formula  symmetry  functional  result  experiment
GaRu₂V  No. 123  HSE12s  minimum optical phonon frequency ω_min at the Γ point (imaginary modes negative) 149.7 cm⁻¹  -
AlB₂N₃  No. 186  PET-OMat-S (machine-learned potential)  orientation-averaged phonon thermal conductivity at 300 K 78.36 W m⁻¹ K⁻¹; in-plane (⊥ c) lattice thermal conductivity at 300 K 87.40 W m⁻¹ K⁻¹; c-axis phonon thermal conductivity κ_ph at T = 300 K 60.28 W m⁻¹ K⁻¹; directionally averaged lattice thermal conductivity at 300 K without isotope scattering 82.26 W m⁻¹ K⁻¹  -
B2 MgY  No. 221  DFT (PBEsol)  C44 40.06 GPa; ν_H 0.292  C44 39 GPa
AgInS₃Zn  No. 8  DFT (PBEsol)  enthalpy of formation -0.55 eV per atom  -
Au₂SiTe₃  No. 36  HSEsol  calculated smallest direct gap 1.553 eV  -
ordered W₀.₅Mo₀.₅Al  No. 6  HSEsol  density of electronic states g(E) within roughly 0.2 eV on either side of the Fermi level 0.405 states/eV per atom  -
C₃Si₂Zr  No. 25  DFT (PBEsol)  minimum optical phonon frequency ω_min at the Γ point (imaginary modes negative) 89.87 cm⁻¹  -
Mg4Sn3GeSb8  P1  DFT (PBEsol)  minimum optical phonon frequency ω_min at the Γ point (imaginary modes negative) 28.28 cm⁻¹  -
GaInLu₂N₄  No. 38  DFT-LDA  static dielectric constant κ 11.5  -
Hg₂Mg₂SSe₃  No. 156  r2SCAN meta-GGA  cell volume per atom 27.0 Å³/atom  -
AgSn  No. 63  optB88-vdW  density of electronic states g(E) within roughly 0.2 eV on either side of the Fermi level 0.387 states/eV per atom  -
ordered ZnSe₀.₅Te₀.₅  No. 31  PET-OMAD-S (machine-learned potential)  bulk elastic modulus 54 GPa  -